First-principles data

formula & case & functional & d_avg(Ru–N) [Å] & d_avg(Ru–C) [Å] & shortest non-bonded C...H distance between molecules [Å] & shortest intermolecular d(H···H) [Å] & shortest intermolecular d(C···C) [Å] \\
\hline
solid Ru(C9H15N2Si)2(cod) (C9H15N2Si has SMILES Cc1cc[n-]c(=N[Si](C)(C)C)c1) & molecular crystal, space group C2/c, 4 formula units per primitive cell & rev-vdW-DF2 & 2.118 & 2.169 & 2.57 & 2.21 & 3.40 \\